Computed values

* a-In–Ga–Zn–O with cation ratio In:Ga:Zn = 5:1:3, O atom (bonded to 2 In and 2 Zn at 1.93 to 2.15 Å), defect-free, quenched sample 5: r2SCAN with semicore states (remark: such values missed their lab check; a learned potential made the glass) oxygen-17 quadrupolar coupling C_Q 2.93 MHz
* amorphous GaZnO_x (Ga/Zn = 1/5), O atom (bonded to 4 Zn; 3.18 Å from the defect) at interstitial H (charge -1; as H on metal; nearest metals Zn at 1.8 Å, Zn at 1.8 Å, Zn at 2.6 Å, Zn at 2.8 Å and Zn at 2.8 Å): HSE06 on r2SCAN geometries (remark: such values missed their lab check; a learned potential made the glass; usually not the lowest form at this charge) oxygen-17 quadrupolar coupling C_Q 2.25 MHz
* amorphous In2O3, O atom (bonded to 4 In; 2.87 Å from the defect) at interstitial H (charge +1; as a hydroxyl; nearest metals In at 2.5 Å, In at 2.6 Å, In at 2.7 Å, In at 2.8 Å and In at 2.9 Å): LAK on r2SCAN geometries (remark: such values missed their lab check; a learned potential made the glass) oxygen-17 quadrupolar coupling C_Q -2.87 MHz
* a-In–Ga–Zn–O with cation ratio In:Ga:Zn = 1:2:1, O atom (bonded to 2 Ga and 1 Zn; 2.73 Å from the defect) at an O vacancy holding one H (charge +1; as H on metal; the missing O was bonded to 2 Ga and 1 Zn; nearest metals Ga at 1.7 Å, Zn at 2.2 Å, Ga at 2.9 Å, Ga at 3.0 Å and Zn at 3.3 Å): r2SCAN (remark: such values missed their lab check; a learned potential made the glass; includes a lasting rearrangement of the glass) oxygen-17 quadrupolar coupling C_Q -5.09 MHz, asymmetry parameter η of the electric field gradient tensor 0.70
* a-Ga₂O₃, O atom (bonded to 3 Ga; 3.63 Å from the defect) at interstitial H (charge -1; as a hydroxyl; nearest metals Ga at 2.5 Å, Ga at 2.5 Å, Ga at 2.8 Å, Ga at 2.9 Å and Ga at 3.1 Å): HSE06 on r2SCAN geometries (remark: such values missed their lab check; a learned potential made the glass; metals trap two of the electrons) oxygen-17 quadrupolar coupling C_Q 5.75 MHz
* a-In–Ga–Zn–O with cation ratio In:Ga:Zn = 2:3:1, O atom (bonded to 3 In; 2.98 Å from the defect) at an O vacancy holding two H (charge +2; as one H on metal and a hydroxyl; the missing O was bonded to 2 In and 2 Ga; nearest metals Ga at 1.9 Å, Ga at 2.4 Å, In at 2.5 Å, In at 3.0 Å and In at 3.4 Å): HSE06 on r2SCAN geometries (remark: such values missed their lab check; a learned potential made the glass) oxygen-17 quadrupolar coupling C_Q 6.57 MHz
* a-In–Ga–Zn–O with cation ratio In:Ga:Zn = 1:3:2, O atom (bonded to 1 In, 1 Ga and 2 Zn; 3.18 Å from the defect) at an O vacancy (charge +2; the missing O was bonded to 1 In and 2 Ga; nearest metals Ga at 2.4 Å, In at 2.5 Å, Ga at 2.5 Å, Zn at 2.9 Å and Zn at 3.3 Å): LAK on r2SCAN geometries (remark: such values missed their lab check; a learned potential made the glass) oxygen-17 quadrupolar coupling C_Q 2.14 MHz
* a-In–Ga–Zn–O with cation ratio In:Ga:Zn = 4:1:1, O atom (bonded to 2 In and 1 Ga at 1.79 to 2.14 Å), defect-free, quenched sample 7: LAK on r2SCAN geometries (remark: such values missed their lab check; a learned potential made the glass) oxygen-17 quadrupolar coupling C_Q 4.93 MHz
* amorphous InGaO_x (In/Ga = 1/2), O atom (bonded to 2 In and 1 Ga; 3.72 Å from the defect) at interstitial H (charge +1; as a hydroxyl; nearest metals Ga at 2.3 Å, In at 2.4 Å, In at 2.6 Å, Ga at 2.7 Å and In at 2.9 Å): HSE06 on r2SCAN geometries (remark: such values missed their lab check; a learned potential made the glass) oxygen-17 quadrupolar coupling C_Q 4.01 MHz
* amorphous In-Ga-Zn oxide (In:Ga:Zn = 1:4:1), O atom (bonded to 3 Ga; 3.80 Å from the defect) at an O vacancy (charge 0; the missing O was bonded to 2 Ga; nearest metals Ga at 1.7 Å, Ga at 1.7 Å, Zn at 2.7 Å, Ga at 2.9 Å and Zn at 3.1 Å): LAK on r2SCAN geometries (remark: such values missed their lab check; a learned potential made the glass) oxygen-17 quadrupolar coupling C_Q 4.66 MHz
* amorphous Ga-Zn oxide (Ga:Zn = 5:1), O atom (bonded to 3 Ga at 1.85 to 2.06 Å), defect-free, quenched sample 5: LAK on r2SCAN geometries (remark: such values missed their lab check; a learned potential made the glass) oxygen-17 quadrupolar coupling C_Q 4.71 MHz
* a-InGaZnO₄, O atom (bonded to 1 In, 1 Ga and 2 Zn; 3.64 Å from the defect) at an O vacancy (charge +2; the missing O was bonded to 1 In, 1 Ga and 2 Zn; nearest metals Zn at 1.9 Å, Ga at 2.0 Å, Zn at 2.4 Å, In at 2.5 Å and Ga at 3.2 Å): LAK on r2SCAN geometries (remark: such values missed their lab check; a learned potential made the glass) oxygen-17 quadrupolar coupling C_Q 1.81 MHz
* amorphous InGaO_x (In/Ga = 3/1), O atom (bonded to 2 In and 1 Ga at 1.87 to 2.11 Å), defect-free, quenched sample 6: LAK on r2SCAN geometries (remark: such values missed their lab check; a learned potential made the glass) oxygen-17 quadrupolar coupling C_Q 3.12 MHz
* amorphous GaZnO_x (Ga/Zn = 1/1), O atom (neighbours Ga at 1.87 Å (which has 4 O), Ga at 1.89 Å (4 O), Ga at 1.91 Å (3 O); 2.98 Å from the defect) at an O vacancy (charge 0; the missing O was bonded to 1 Ga and 2 Zn; nearest metals Ga at 1.4 Å, Zn at 1.5 Å, Zn at 1.8 Å, Ga at 3.3 Å and Ga at 3.4 Å): r2SCAN (remark: such values missed their lab check; a learned potential made the glass) oxygen-17 quadrupolar coupling C_Q 5.56 MHz, asymmetry parameter η of the electric field gradient tensor 0.13
* amorphous InZnO_x (In/Zn = 1/3), O atom (bonded to 2 In and 2 Zn; 3.14 Å from the defect) at an O vacancy holding one H (charge -1; as H on metal; the missing O was bonded to 1 In and 3 Zn; nearest metals In at 1.5 Å, Zn at 1.8 Å, Zn at 1.9 Å, Zn at 2.2 Å and In at 3.3 Å): LAK on r2SCAN geometries (remark: such values missed their lab check; a learned potential made the glass; it may ionize in a larger cell; metals trap two of the electrons, and in HSE06 such forms are almost never as stable as charge +1) oxygen-17 quadrupolar coupling C_Q 1.52 MHz
* amorphous InGaO_x (In/Ga = 1/5), O atom (bonded to 3 Ga at 1.84 to 2.08 Å) (the higher in coupling of 2 such), defect-free, quenched sample 8: LAK on r2SCAN geometries (remark: such values missed their lab check; a learned potential made the glass) oxygen-17 quadrupolar coupling C_Q 4.78 MHz
* amorphous In-Ga-Zn oxide (In:Ga:Zn = 2:1:2), O atom (bonded to 2 In and 1 Ga; 2.63 Å from the defect) at interstitial H (charge +1; as a hydroxyl; nearest metals Zn at 2.5 Å, Zn at 2.6 Å, In at 2.8 Å, In at 2.8 Å and In at 3.2 Å): r2SCAN (remark: such values missed their lab check; a learned potential made the glass; includes a lasting rearrangement of the glass) oxygen-17 quadrupolar coupling C_Q 5.90 MHz, asymmetry parameter η of the electric field gradient tensor 0.29
* amorphous GaZnO_x (Ga/Zn = 2/1), O atom (bonded to 2 Ga and 1 Zn; 2.85 Å from the defect) at interstitial H (charge -1; as H on metal; nearest metals Ga at 1.6 Å, Ga at 2.0 Å, Ga at 2.5 Å, Ga at 3.1 Å and Zn at 3.4 Å): r2SCAN (remark: such values missed their lab check; a learned potential made the glass; usually not the lowest form at this charge) oxygen-17 quadrupolar coupling C_Q 4.49 MHz, asymmetry parameter η of the electric field gradient tensor 0.59
* a-In–Ga–Zn–O with cation ratio In:Ga:Zn = 3:1:1, O atom (bonded to 2 In and 1 Ga; to 3 In and 1 Ga without the defect; 1.82 Å from the defect) at interstitial H (charge -1; as a hydroxyl; nearest metals Ga at 2.5 Å, In at 2.7 Å, Ga at 2.7 Å, In at 2.9 Å and Ga at 3.1 Å): HSE06 on r2SCAN geometries (remark: such values missed their lab check; a learned potential made the glass; it may ionize in a larger cell; metals trap two of the electrons, and in HSE06 such forms are almost never as stable as charge +1; includes a lasting rearrangement of the glass) oxygen-17 quadrupolar coupling C_Q -3.54 MHz
* amorphous InZnO_x (In/Zn = 2/1), O atom (bonded to 3 In and 1 Zn at 2.01 to 2.23 Å), defect-free, quenched sample 4: LAK on r2SCAN geometries (remark: such values missed their lab check; a learned potential made the glass) oxygen-17 quadrupolar coupling C_Q 2.16 MHz
* amorphous In-Ga-Zn oxide (In:Ga:Zn = 10:1:1), O atom (bonded to 1 In and 3 Zn; 3.45 Å from the defect) at an O vacancy (charge 0; the missing O was bonded to 3 In and 1 Zn; nearest metals In at 2.1 Å, In at 2.1 Å, Zn at 2.6 Å, In at 2.9 Å and Zn at 3.7 Å): r2SCAN (remark: such values missed their lab check; a learned potential made the glass) oxygen-17 quadrupolar coupling C_Q -2.27 MHz, asymmetry parameter η of the electric field gradient tensor 0.58
* amorphous In-Ga oxide (In:Ga = 1:1), O atom (bonded to 3 In and 1 Ga at 2.09 to 2.26 Å), defect-free, quenched sample 6: LAK on r2SCAN geometries (remark: such values missed their lab check; a learned potential made the glass; the sign means little, as η is near 1) oxygen-17 quadrupolar coupling C_Q -1.95 MHz
* a-In–Ga–Zn–O with cation ratio In:Ga:Zn = 3:2:1, O atom (bonded to 3 In; 3.20 Å from the defect) at an O vacancy (charge 0; the missing O was bonded to 2 In and 2 Ga; nearest metals Ga at 1.7 Å, Ga at 1.8 Å, In at 2.0 Å, In at 2.4 Å and In at 3.5 Å): r2SCAN (remark: such values missed their lab check; a learned potential made the glass; includes a lasting rearrangement of the glass) oxygen-17 quadrupolar coupling C_Q 6.13 MHz, asymmetry parameter η of the electric field gradient tensor 0.20
* a-In–Ga–Zn–O with cation ratio In:Ga:Zn = 5:1:6, O atom (bonded to 2 In and 1 Zn; 3.93 Å from the defect) at an O vacancy holding two H (charge 0; as two H on metals; the missing O was bonded to 4 Zn; nearest metals Zn at 1.9 Å, Zn at 1.9 Å, Zn at 1.9 Å, Zn at 2.2 Å and Ga at 3.5 Å): r2SCAN (remark: such values missed their lab check; a learned potential made the glass) oxygen-17 quadrupolar coupling C_Q 4.09 MHz, asymmetry parameter η of the electric field gradient tensor 0.20
* a-In–Ga–Zn–O with cation ratio In:Ga:Zn = 2:1:3, O atom (bonded to 2 In and 1 Ga; 1.56 Å from the defect) at interstitial H (charge -1; as a hydroxyl; nearest metals Zn at 2.3 Å, In at 2.5 Å, Zn at 2.6 Å, In at 2.8 Å and In at 2.8 Å): r2SCAN (remark: such values missed their lab check; a learned potential made the glass; it may ionize in a larger cell; metals trap two of the electrons, and in HSE06 such forms are almost never as stable as charge +1) oxygen-17 quadrupolar coupling C_Q 2.38 MHz, asymmetry parameter η of the electric field gradient tensor 0.45
* amorphous GaZnO_x (Ga/Zn = 1/2), O atom (bonded to 1 Ga and 3 Zn; 3.39 Å from the defect) at an O vacancy with one H 2.8 Å away (charge -1; as H on metal; the missing O was bonded to 3 Ga; the metals nearest to the vacant site are Ga at 1.5 Å, Ga at 1.6 Å, Ga at 2.5 Å, Zn at 3.3 Å and Zn at 3.7 Å): HSE06 on r2SCAN geometries (remark: such values missed their lab check; a learned potential made the glass; metals trap two of the electrons, and in HSE06 such forms are almost never as stable as charge +1) oxygen-17 quadrupolar coupling C_Q 3.56 MHz
* amorphous InZnO_x (In/Zn = 1/5), O atom (bonded to 1 In and 2 Zn; 2.82 Å from the defect) at interstitial H (charge -1; as H on metal; nearest metals Zn at 1.7 Å, Zn at 1.7 Å, Zn at 2.1 Å, Zn at 2.6 Å and In at 3.1 Å): LAK on r2SCAN geometries (remark: such values missed their lab check; a learned potential made the glass; usually not the lowest form at this charge) oxygen-17 quadrupolar coupling C_Q -2.90 MHz
* a-In–Ga–Zn–O with cation ratio In:Ga:Zn = 1:3:6, O atom (bonded to 2 Ga and 2 Zn at 1.90 to 2.26 Å), defect-free, quenched sample 5: r2SCAN with semicore states (remark: such values missed their lab check; a learned potential made the glass) oxygen-17 quadrupolar coupling C_Q 2.59 MHz
* amorphous InZnO_x (In/Zn = 1/2), O atom (bonded to 2 In and 2 Zn; 3.31 Å from the defect) at an O vacancy (charge 0; the missing O was bonded to 2 In and 1 Zn; nearest metals In at 1.6 Å, Zn at 1.6 Å, In at 2.1 Å, Zn at 2.9 Å and Zn at 3.2 Å): LAK on r2SCAN geometries (remark: such values missed their lab check; a learned potential made the glass; the sign means little, as η is near 1) oxygen-17 quadrupolar coupling C_Q 2.38 MHz
* a-In–Ga–Zn–O with cation ratio In:Ga:Zn = 3:1:2, O atom (bonded to 3 In and 1 Ga; 2.42 Å from the defect) at interstitial H (charge -1; as H on metal; nearest metals Ga at 1.7 Å, In at 1.9 Å, In at 2.3 Å, Zn at 3.2 Å and Ga at 3.5 Å): r2SCAN (remark: such values missed their lab check; a learned potential made the glass; usually not the lowest form at this charge) oxygen-17 quadrupolar coupling C_Q -1.55 MHz, asymmetry parameter η of the electric field gradient tensor 0.71
* amorphous InGaO_x (In/Ga = 2/1), O atom (bonded to 3 In; 3.24 Å from the defect) at an O vacancy holding one H (charge -1; as H on metal; the missing O was bonded to 2 In and 1 Ga; nearest metals Ga at 1.9 Å, In at 2.1 Å, In at 2.3 Å, In at 3.2 Å and Ga at 3.3 Å): HSE06 on r2SCAN geometries (remark: such values missed their lab check; a learned potential made the glass; metals trap two of the electrons, and in HSE06 such forms are almost never as stable as charge +1) oxygen-17 quadrupolar coupling C_Q 6.75 MHz